## CuPd₂Pt₆ [P-6m2, hexagonal]
DFT-PBEsol results
DOS within ~0.4 eV of EF: 1.306 states/eV per atom

## AlCuAuMn [F-43m, cubic], (110) slab, 6.5 Å thick layer
DFT-r2SCAN results
magnetic moment per atom: 1.05 μB per atom

## SnTi₃O₈ [P2, monoclinic], nitrogen atom occupying an oxygen lattice site (N_{O}) (site 2 of 4), sublattice concentration 1/32
DFT-r2SCAN results
ΔE_sub: 5.08 eV

## NbRuCoAl [P4mm], neutral Co-on-Ru antisite (next to 4 Al, 1 Co, 4 Nb and 5 Ru), 48-atom cell
DFT-r2SCAN results
remark: not the ground state
mean outward relaxation of the nearest neighbours around the defect: -0.015 Å
greatest distance moved by any host atom: 0.039 Å

## Ga₂In₃P₄Sb [Cm, monoclinic], (010) slab, 8.2 Å thick layer
DFT-r2SCAN results
γ_surf: 0.67 J m-2

## SnRa₂ [Fm-3m, cubic], (311) slab, 10.2 Å thick layer
DFT-r2SCAN results
E_vac − EF: 2.33 eV

## Pd2Au2Zn [Fmmm]
HSEsol results
calculated energy band gap: 0.00 eV

## TiSiGe [Pm]
PET-OMat-S (machine-learned potential) results
cell volume per atom: 15.4 Å3/atom

## fluorite-type Al₂Pt, titanium atom occupying a platinum lattice site (Ti_{Pt}), sublattice concentration 1/8
SCAN results
remark: doubtful: it includes the strain energy of another functional's geometry
ΔE_sub: 5.65 eV

## KHBr₂ [P6₃/mmc, hexagonal], (11-20) slab, 12.8 Å thick layer
DFT-HSE06 results
film thickness measured between the outermost atomic centers: 10.34 Å
minimum atomic pair distance r_min: 1.690 Å

## PbFCl-type BaFCl, neutral fluorine vacancy (V_{F}), 24-atom supercell
DFT-PBEsol results
cell spin magnetic moment: 0.999 μB
largest local magnetic moment (spin contribution): 0.032 μB

## RhRuBaP₂ [I-4m2, tetragonal]
DFT (LDA) results
remark: doubtful: it includes the strain energy of another functional's geometry
E_form: -1.03 eV atom⁻¹